According to r2SCAN molecular dynamics, a recoiling B atom in BN in F-43m, #216 (117 eV transferred to an atom coordinated to 4 N, single event, 184 atoms per cell, 0 K, initial momentum along [-1 1 0.2], 43° off the direction to a bonded atom, B lying 2.5 Å downrange at a lateral offset of 0.3 Å) has a final N_vac(B) of 0.00, a final N_vac(N) of 2, a number of displaced atoms remaining (interstitial, off-site or antisite) of 4, a number of atoms relocated to another lattice site of their own species of 2 and a final PKA displacement of 2.5 Å.